First-principles data

Crystal; System; Theory; Remark; Theoretical intrinsic coercivity from the steepest slope of the polarization-reversal path, forward [MV/cm]; Intrinsic switching field from the maximum slope of the energy path, backward [MV/cm]
polar orthorhombic (Pca21) HfO2 with Ca on 3.12% of the cation sites and compensating vacancies on 1.56% of the O sites; (001) film at -2% biaxial strain, one quasi-random Hf31CaO63 cell, uniform polarization reversal with oxygen crossing the cation planes, through Pbcm; PBEsol; "the same calculation in r2SCAN+rVV10 missed its lab check; real films switch at far lower fields"; 21.7; 21.6
polar o-Hf0.5Zr0.5O2 with 6.25% of the cations replaced by Dy and 1.56% of the O sites left vacant as compensation; stress-free, one quasi-random Hf15Zr15Dy2O63 cell, uniform polarization reversal through the tetragonal structure; LDA; "the same calculation in r2SCAN+rVV10 missed its lab check; real films switch at far lower fields"; 9.6; 7.8
Ce-alloyed polar Pca2₁ Hf0.5Zr0.5O2 with Ce on 6.25% of cation sites; (001) film at +1% biaxial strain, one quasi-random Hf15Zr15Ce2O64 cell, uniform polarization reversal with oxygen crossing the cation planes, through Pbcm; r2SCAN+rVV10; "this method missed its lab check; real films switch at far lower fields"; 14.9; 14.8
wurtzite GaN:Zn (6.25% of cation sites) with compensating N vacancies (2.08% of N sites); stress-free, one quasi-random Ga45Zn3N47 cell, uniform polarization reversal through the layered hexagonal structure; PBEsol; "the same calculation in r2SCAN+rVV10 missed its lab check; real films switch at far lower fields"; 40.0; 40.2
Pca2₁ ZrO2; stress-free, uniform polarization reversal with oxygen crossing the cation planes, through Pbcm; r2SCAN+rVV10; "this method missed its lab check; real films switch at far lower fields"; 13.6; 13.6
polar o-HfO2 co-doped on the cation sublattice with In (12.5%) and Nb (12.5%); stress-free, one quasi-random Hf24In4Nb4O64 cell, uniform polarization reversal through the tetragonal structure; LDA; "the same calculation in r2SCAN+rVV10 missed its lab check; the tetragonal structure is no minimum here, so the path may pass by others; real films switch at far lower fields"; 14.0; 14.5
ferroelectric orthorhombic phase of HfO2 with 12.5% Ce on cation sites, the dopants in a cluster of adjacent sites; stress-free, Hf28Ce4O64 cell, uniform polarization reversal with the polar and spacer layers swapping roles; r2SCAN; "the same calculation in r2SCAN+rVV10 missed its lab check; another path to the same state is lower; real films switch at far lower fields"; 12.8; 10.0
polar o-ZrO2 with 6.25% of the cations replaced by Gd and 1.56% of the O sites left vacant as compensation; (001) film at +1% biaxial strain, one quasi-random Zr30Gd2O63 cell, uniform polarization reversal with oxygen crossing the cation planes, through Pbcm; PBEsol; "the same calculation in r2SCAN+rVV10 missed its lab check; real films switch at far lower fields"; 16.0; 14.5
Pca2₁ HfO2; (001) film at -3% biaxial strain, uniform polarization reversal with oxygen crossing the cation planes, through Pbcm; r2SCAN; "the same calculation in r2SCAN+rVV10 missed its lab check; real films switch at far lower fields"; 17.8; 17.9
polar o-Hf0.5Zr0.5O2 with 12.5% of the cations replaced by Lu and 3.12% of the O sites left vacant as compensation; stress-free, one quasi-random Hf14Zr14Lu4O62 cell, uniform polarization reversal with oxygen crossing the cation planes, through Pbcm; r2SCAN+rVV10; "this method missed its lab check; real films switch at far lower fields"; 23.0; 32.7
Pca2_1 Hf0.5Zr0.5O2:W with 12.5% W and 6.25% charge-compensating vacancies, both on the cation sublattice; stress-free, one quasi-random Zr14Hf12W4O64 cell, uniform polarization reversal with oxygen crossing the cation planes, through Pbcm; PBEsol; "the same calculation in r2SCAN+rVV10 missed its lab check; the polar phase is strongly distorted; real films switch at far lower fields"; 26.6; 23.8
polar o-ZrO2 with 6.25% of the cations replaced by Sc and 1.56% of the O sites left vacant as compensation; (111) film at 0% biaxial strain, one quasi-random Zr30Sc2O63 cell, uniform polarization reversal with oxygen crossing the cation planes, through Pbcm; LDA; "the same calculation in r2SCAN+rVV10 missed its lab check; real films switch at far lower fields"; 16.1; 15.5
polar orthorhombic (Pca21) ZrO2 with Ca on 3.12% of the cation sites and compensating vacancies on 1.56% of the O sites; (111) film at +2% biaxial strain, one quasi-random Zr31CaO63 cell, uniform polarization reversal with the polar and spacer layers swapping roles; PBEsol; "the same calculation in r2SCAN+rVV10 missed its lab check; real films switch at far lower fields"; 5.8; 5.0
Y,Ti-codoped polar orthorhombic (Pca2_1) ZrO2 with Y on 6.25% and Ti on 3.12% of the cation sites and compensating vacancies on 1.56% of the O sites; stress-free, one quasi-random Zr29Y2TiO63 cell, uniform polarization reversal with the polar and spacer layers swapping roles; r2SCAN; "the same calculation in r2SCAN+rVV10 missed its lab check; real films switch at far lower fields"; 6.5; 5.0
zinc- and hafnium-codoped wurtzite GaN, with 8.33% and 8.33% of cation sites occupied, respectively; stress-free, one quasi-random Ga40Zn4Hf4N48 cell, uniform polarization reversal through the layered hexagonal structure; r2SCAN; "the same calculation in r2SCAN+rVV10 missed its lab check; real films switch at far lower fields"; 30.9; 29.8
polar o-ZrO2 with 3.12% of the cations replaced by Mg and 1.56% of the O sites left vacant as compensation; (111) film at -1% biaxial strain, one quasi-random Zr31MgO63 cell, uniform polarization reversal with oxygen crossing the cation planes, through Pbcm; PBEsol; "the same calculation in r2SCAN+rVV10 missed its lab check; real films switch at far lower fields"; 14.1; 14.0
Ce-alloyed polar Pca2₁ Hf0.5Zr0.5O2 with Ce on 12.5% of cation sites; stress-free, one quasi-random Hf14Zr14Ce4O64 cell, uniform polarization reversal through the tetragonal structure; r2SCAN+rVV10; "this method missed its lab check; real films switch at far lower fields"; 10.6; 10.0
Gd/F co-substituted polar orthorhombic ZrO2, Gd at 6.25% of the cation sublattice and F at 3.12% of the anion sublattice; stress-free, one quasi-random Zr30Gd2O62F2 cell, uniform polarization reversal with the polar and spacer layers swapping roles; r2SCAN+rVV10; "this method missed its lab check; real films switch at far lower fields"; 9.0; 5.5
wurtzite AlN alloyed with Zn at 8.33% of the metal sites and O at 8.33% of the non-metal sites; stress-free, one quasi-random Al44Zn4N44O4 cell, uniform polarization reversal through the layered hexagonal structure; PBEsol; "the same calculation in r2SCAN+rVV10 missed its lab check; real films switch at far lower fields"; 27.3; 26.2
wurtzite-type Al0.75Sc0.25N with yttrium substituted on 8.33% of the cation sites; (0001) film at +2% biaxial strain, one quasi-random Al32Sc12Y4N48 cell, uniform polarization reversal through the layered hexagonal structure; r2SCAN; "the same calculation in r2SCAN+rVV10 missed its lab check; real films switch at far lower fields"; 18.5; 17.0
polar o-HfO2 with 12.5% of the cations replaced by Sc and 3.12% of the O sites left vacant as compensation; stress-free, one quasi-random Hf28Sc4O62 cell, uniform polarization reversal through the tetragonal structure; r2SCAN+rVV10; "this method missed its lab check; real films switch at far lower fields"; 13.9; 9.3
polar orthorhombic (Pca21) HfO2 with Fe on 18.8% of the cation sites and compensating vacancies on 4.69% of the O sites; stress-free, one quasi-random Hf26Fe6O61 cell, uniform polarization reversal with the polar and spacer layers swapping roles; r2SCAN+rVV10; "this method missed its lab check; an electronic state is unsure; real films switch at far lower fields"; 7.9; 5.5
polar orthorhombic (Pca21) Hf0.5Zr0.5O2 with Sb on 6.25% of the cation sites and compensating vacancies on 1.56% of the O sites; stress-free, one quasi-random Hf15Zr15Sb2O63 cell, uniform polarization reversal with the polar and spacer layers swapping roles; PBEsol; "the same calculation in r2SCAN+rVV10 missed its lab check; another path to the same state is lower; real films switch at far lower fields"; 16.8; 13.3
wurtzite-type Al0.67Sc0.33N with lutetium substituted on 16.7% of the cation sites; stress-free, one quasi-random Al24Sc16Lu8N48 cell, uniform polarization reversal through the layered hexagonal structure; r2SCAN+rVV10; "this method missed its lab check; real films switch at far lower fields"; 9.1; 9.4